Calculated properties

We ran r²SCAN on Mn2Be (space group I4/mcm) and found that its volumetric mass density is 5.79 g/cm^3, its atomization energy per atom is 3.50 eV/atom and its DOS at E_F is 0.65 per eV per atom.
When Mg3TiO5 (space group R-3m) is calculated with r²SCAN, the volumetric mass density is 3.60 g/cm^3 and the E_hull (compound itself excluded from the hull) is 10 meV atom⁻¹.
When BaLaO2 (space group Fd-3m) is calculated with r²SCAN, the formation energy from the elements is -2.9 eV/atom.
When CaBiFeO4 (space group I4mm) is calculated with r2SCAN+U, the volumetric mass density is 6.82 g/cm^3 and the E_hull (compound itself excluded from the hull) is 117 meV atom⁻¹.
We ran r2SCAN+rVV10 on BiSc2F3 (space group P4/nmm) and found that its formation energy from the elements is -2.9 eV/atom.
When Rb2SiF6 (space group Immm) is calculated with r²SCAN, the cell volume per atom is 18 Å3/atom.
When MgGa2O2 (space group C2/m) is calculated with r²SCAN, the net spin moment is 0.0 Bohr magnetons per atom.
When CoAl2 (space group I4/mmm) is calculated with a learned potential, on a structure that the potential relaxed and DFT didn't, the V_MLIP (MLIP-relaxed geometry, not DFT-relaxed) is 12.76 Å3/atom, the formation energy from a machine-learning potential on its own relaxed structure without DFT relaxation is -0.408 eV/atom and the ML-potential decomposition energy (negative if stable, structure relaxed by the potential and not by DFT) is 69 meV atom⁻¹.